DFT results

When ordered Mg0.25Cd0.75S (R3m) is calculated with HISS, the calculated direct band gap is 2.954 eV. We ran DFT-LDA on Ge5C (P3m1) (remark: without LO-TO splitting) and found that its highest optical phonon frequency at Γ is 645 cm⁻¹.